According to GGA-PBEsol, neutral V_Ru (next to 4 Nb and 8 Ru) in CoRu5NbTa (space group P4/mmm, no. 123) (32-atom supercell) has an average DOS within approximately ±0.4 eV of the Fermi level of 1.095 states/eV per atom.

According to r2SCAN+SOC, neutral V_C (site 2 of 6) in Ti2NbTa3C6 (space group P3m1, no. 156) (48-atom supercell) has an average DOS within approximately ±0.4 eV of the Fermi level of 0.306 states/eV per atom.

According to r²SCAN, a neutral S-on-Ni antisite in NiAgS4 (space group P2/c) (24-atom cell) has an average DOS within approximately ±0.4 eV of the Fermi level of 0.508 states/eV per atom.

At the r²SCAN level, Mo2NbTaC3 (space group R3m, no. 160) shows an average DOS within approximately ±0.4 eV of the Fermi level of 0.492 states/eV per atom.

At the HSE level, As_Sn (site 2 of 4) in Sn4GaAu5 (space group P1, no. 1) (1-in-12 replacement) shows an average DOS within approximately ±0.4 eV of the Fermi level of 0.342 states/eV per atom.

According to HSE12, Sn_Sb in ScYSb2 (space group R-3m, no. 166) (1-in-14 replacement) has an average DOS within approximately ±0.4 eV of the Fermi level of 0.134 states/eV per atom.

According to r2SCAN+SOC, AlCa3O (space group Pm-3m, no. 221) has an average DOS within approximately ±0.4 eV of the Fermi level of 0.504 states/eV per atom.

According to r²SCAN, Sc6CoTe2 (space group P-62m) has an average DOS within approximately ±0.4 eV of the Fermi level of 1.024 states/eV per atom.